Simulation summary

| Formula | Space group | System | Method | ω$_{p}$,intra [eV] |
|---|---|---|---|---|
| monoclinic Cu$_{5}$S$_{2}$Cl$_{3}$ | Cm, no. 8 | - | r²SCAN, from the optical spectrum | 2.16 |
| tetragonal Co$_{2}$Ti$_{10}$N$_{5}$I$_{3}$ | P$\bar{4}$m2, no. 115 | wavelength: 555, thickness: 200 | PBEsol, from the optical spectrum | 2.49 |
| orthorhombic CaSc$_{3}$O$_{2}$N$_{2}$ | Cmmm, no. 65 | - | r²SCAN, from the optical spectrum | 4.46 |
| rhombohedral Mg$_{3}$ScTi$_{15}$N$_{20}$ | R3m, no. 160 | - | r²SCAN, from the optical spectrum | 4.53 |
| monoclinic Ag$_{3}$Ge$_{15}$O$_{26}$ | Pm, no. 6 | wavelength: 555, thickness: 200 | r²SCAN, from the optical spectrum | 2.47 |
| Cu6ZnGe2 | P-62m | - | r²SCAN, from the optical spectrum | 6.59 |
| δ′-Ti$_{2}$N | - | - | r²SCAN, from the optical spectrum | 3.09 |
| rhombohedral Y$_{8}$AuP$_{3}$S$_{4}$ | R$\bar{3}$m, no. 166 | - | r²SCAN, from the optical spectrum | 2.35 |
| Mo2C8O2NCl4 | Amm2 | - | r²SCAN, from the optical spectrum | 3.46 |
| ZnScSe | P4/nmm | - | r²SCAN, from the optical spectrum | 4.85 |
| tetragonal MgPd$_{4}$Al$_{3}$ | I4/mmm, no. 139 | - | r²SCAN, from the optical spectrum | 7.76 |
| cubic Li$_{3}$CaY$_{12}$O$_{12}$N$_{4}$ | Im$\bar{3}$m, no. 229 | - | r²SCAN, from the optical spectrum | 4.00 |
| CaY3Te3I2 | R3m | - | r²SCAN+rVV10, from the optical spectrum | 2.35 |
| monoclinic Na$_{4}$NbO$_{4}$ | P2/c, no. 13 | - | r²SCAN, from the optical spectrum | 2.28 |
| rhombohedral ZnSc$_{8}$Hf$_{6}$N$_{15}$ | R$\bar{3}$m, no. 166 | - | r²SCAN, from the optical spectrum | 4.68 |
| rhombohedral NaCaSi$_{4}$ | R$\bar{3}$m, no. 166 | - | r²SCAN, from the optical spectrum | 2.39 |